Formula & System & Functional & Normal stress at 18% strain [GPa] & Normal stress at 21% strain [GPa] & Normal stress at 24% strain [GPa] & Normal stress at 27% strain [GPa] & Normal stress at 30% strain [GPa] & Normal stress at 33% strain [GPa] \\
\hline
a perfect crystal of fcc Cu & pulled normal to (-1-15) at 0 K with the lateral lattice held and no shear, in its smallest cell, which allows no slip, tension positive & RPBE & 16.6 & 17.5 & 18.1 & 18.5 & 18.7 & 18.7 \\